DFT results

When a Cl atom (bonded to Hf of the surface) of the adsorbed product of the step HfCl3* → HfCl2* + Cl* (earlier: HfCl4 dissociates at its bond to Cl) on bare m-HfO<sub>2</sub>(-111) surface (coverage 0.76 × 10¹⁴ cm⁻²) is calculated with HSE06 ΔSCF on r2SCAN+rVV10 geometries (remark: its lab check passed, but had no case like this; the product may have lower forms), the Cl 2p3/2 BE (vs. E<sub>vac</sub> of the adsorbate-free surface, one-point calibration to experiment) is 202.71 eV.
When a Cl atom (in Cl2H2MoO2; bonded to Mo; accepting 2 H bonds from O) of the adsorbed product of the step O-MoCl3(OH)* + H2O → O-MoCl2(OH)2* + HCl (earlier: MoCl5 binds at O-H and loses Cl as HCl, then H2O replaces the grafted group's Cl with OH, releasing HCl) on SiO<sub>2</sub>(101) (α-cristobalite, single SiOH: 4.9 nm⁻²) (coverage 0.61 × 10¹⁴ cm⁻²) is calculated with PBEsol ΔSCF on r2SCAN+rVV10 geometries (remark: its lab check passed, but had no case like this; the product may have lower forms), the Cl 2p3/2 BE (vs. E<sub>vac</sub> of the adsorbate-free surface, one-point calibration to experiment) is 204.63 eV.
When a Cl atom (bonded to Ti, and to 3 Mo of the surface; one of 2 alike) of intact adsorbed TiCl4 on pristine Mo(110) (coverage 0.89 × 10¹⁴ cm⁻²) is calculated with PBEsol ΔSCF on r2SCAN+rVV10 geometries (remark: its lab check passed, but had no case like this; partly dissociated, with a bond stretched by over 18%; at best metastable, as a reacted form is lower), the binding energy E<sub>b</sub> of the chlorine 2p3/2 level with respect to the Fermi energy after calibration to one experimental line is 199.62 eV.
We ran PBEsol ΔSCF on r2SCAN+rVV10 geometries on a Cl atom (bonded to Si; one of 5 alike) of intact adsorbed Si2Cl6 on pristine NiSi(010) in the Pnma setting with b as the smallest lattice parameter (coverage 0.89 × 10¹⁴ cm⁻²) (remark: its lab check passed, but had no case like this; the thin slab distorts; the surface is metastable, as it has a lower form; at best metastable, as a reacted form is lower; a charge-transfer final state, so the main line may lie higher) and found that its binding energy E<sub>b</sub> of the chlorine 2p3/2 level with respect to the Fermi energy after calibration to one experimental line is 200.57 eV.
When a Cl atom (in ClMoO2; bonded to Mo) of the adsorbed product of the step O-H* + MoO2Cl2 → O-MoO2Cl* + HCl on Ge(100)-2×1 surface saturated with H–Ge–Ge–OH dimers, all oriented the same way within a row (coverage 0.78 × 10¹⁴ cm⁻²) is calculated with HSE06 ΔSCF on r2SCAN+rVV10 geometries (remark: its lab check passed, but had no case like this; the product may have lower forms; less sure, as electrons probably drifted into a level that the hole pulls down), the Cl 2p3/2 BE (vs. E<sub>vac</sub> of the adsorbate-free surface, one-point calibration to experiment) is 203.88 eV.
When a Cl atom (bonded to 3 Ir of the surface) of reacted MoOCl4 (split into Cl3MoO (on Ir) and Cl (on Ir)) on pristine Ir(111) (coverage 0.98 × 10¹⁴ cm⁻²) is calculated with PBEsol ΔSCF on r2SCAN+rVV10 geometries (remark: its lab check passed, but had no case like this; other products may be lower), the binding energy E<sub>b</sub> of the chlorine 2p3/2 level with respect to the Fermi energy after calibration to one experimental line is 198.86 eV.
When a Cl atom (bonded to Ta, and to Ga of the surface) of intact adsorbed TaCl5 on pristine am-InGaZnO<sub>4</sub> surface (coverage 0.86 × 10¹⁴ cm⁻²) is calculated with HSE06 ΔSCF on r2SCAN+rVV10 geometries (remark: its lab check passed, but had no case like this; one small patch, and a learned potential made the glass; partly dissociated, with a bond stretched by over 18%; a bond of the surface opens), the Cl 2p3/2 BE (vs. E<sub>vac</sub> of the adsorbate-free surface, one-point calibration to experiment) is 205.52 eV.
When a Cl atom (in Cl2HHfO; bonded to Hf; accepting an H bond from O; Cl-Hf 2.43 Å) of the adsorbed product of the step O-HfCl3* + H2O → O-HfCl2(OH)* + HCl (earlier: HfCl4 binds at O-H and loses Cl as HCl) on hydroxyl-covered (0001) face of alpha-Al<sub>2</sub>O<sub>3</sub> bearing 15.3 bridged OH groups per square nanometre (coverage 0.73 × 10¹⁴ cm⁻²) is calculated with PBEsol ΔSCF on r2SCAN+rVV10 geometries (remark: its lab check passed, but had no case like this; the product may have lower forms), the Cl 2p3/2 BE (vs. E<sub>vac</sub> of the adsorbate-free surface, one-point calibration to experiment) is 203.07 eV.
When a Cl atom (bonded to W, and to Ru of the surface; one of 2 alike) of intact adsorbed WCl5 on pristine Ru(0001) (coverage 0.99 × 10¹⁴ cm⁻²) is calculated with RPBE ΔSCF on r2SCAN+rVV10 geometries (remark: its lab check passed, but had no case like this; at best metastable, as a reacted form is lower), the binding energy E<sub>b</sub> of the chlorine 2p3/2 level with respect to the Fermi energy after calibration to one experimental line is 198.92 eV.
We ran RPBE ΔSCF on r2SCAN+rVV10 geometries on a Cl atom (in Cl4Mo; bonded to Mo, and to Al of the surface) of reacted MoCl5 (split into Cl4Mo (on Al and Ru) and Cl (on Al and Ru)) on bare RuAl(110) (coverage 1.00 per nm²) (remark: its lab check passed, but had no case like this; other products may be lower) and found that its binding energy E<sub>b</sub> of the chlorine 2p3/2 level with respect to the Fermi energy after calibration to one experimental line is 198.65 eV.
We ran PBEsol ΔSCF on r2SCAN+rVV10 geometries on a Cl atom (in Cl2MoO; bonded to Mo, and to W of the surface) of the adsorbed product of the step MoO2Cl2 → MoOCl2* + O* on pristine W(110) (coverage 0.88 × 10¹⁴ cm⁻²) (remark: its lab check passed, but had no case like this; the product may have lower forms) and found that its binding energy E<sub>b</sub> of the chlorine 2p3/2 level with respect to the Fermi energy after calibration to one experimental line is 198.71 eV.
When a Cl atom (in BCl2H5HfN3; bonded to B; one of 2 alike) of the adsorbed product of the step Hf-N-H* + BCl3 → Hf-N-BCl2* + HCl (earlier: HfCl4 binds at N-H and loses Cl as HCl, then NH3 replaces the grafted group's Cl with NH2, releasing HCl (three times)) on β-Si<sub>3</sub>N<sub>4</sub> (0001) facet functionalized with NH<sub>2</sub> at 6.0/nm² and NH at 6.0/nm² (coverage 0.67 × 10¹⁴ cm⁻²) is calculated with r2SCAN ΔSCF on r2SCAN+rVV10 geometries (remark: its lab check passed, but had no case like this; the product may have lower forms), the Cl 2p3/2 BE (vs. E<sub>vac</sub> of the adsorbate-free surface, one-point calibration to experiment) is 202.20 eV.
We ran RPBE ΔSCF on r2SCAN+rVV10 geometries on a Cl atom (bonded to Al, and to Al of the surface; one of 2 alike) of intact adsorbed AlCl3 on pristine Al(111) (coverage 0.91 × 10¹⁴ cm⁻²) (remark: its lab check passed, but had no case like this) and found that its binding energy E<sub>b</sub> of the chlorine 2p3/2 level with respect to the Fermi energy after calibration to one experimental line is 199.20 eV.
When a surface Cl atom (bonded to Al of the adsorbate; 2.8 Å above the adsorbate-free surface's top heavy atom) beside reacted AlEt3 (split into C4H10AlCl (with Cl from the slab, with no bond to the surface) and C2H5 (on Si)) on Si(100)-(2×1) with the dangling bond of every dimer atom saturated by one Cl (coverage 0.85 × 10¹⁴ cm⁻²) is calculated with HSE06 ΔSCF on r2SCAN+rVV10 geometries (remark: its lab check passed, but had no case like this; other products may be lower), the Cl 2p3/2 BE (vs. E<sub>vac</sub> of the adsorbate-free surface, one-point calibration to experiment) is 203.94 eV.